DFT results

| Formula | Space group | Method | Result |
|---|---|---|---|
| NaBPO4F | Cc | DFT-HSE06 | calculated lowest direct bandgap 7.82 eV |
| CdPdCl4 | P-421m | DFT-HSE06 | calculated lowest direct bandgap 1.97 eV |
| BaSr2Sb2 | P-3m1 | DFT-r2SCAN | calculated lowest direct bandgap 1.80 eV |
| cubic perovskite rubidium tantalate | - | r2SCANh | calculated lowest direct bandgap 3.78 eV; calculated E_g (with SOC) 3.17 eV; crystal density 8.02 g/cc; decomposition energy ΔE_d (compound minus competing phases) 28 meV per atom |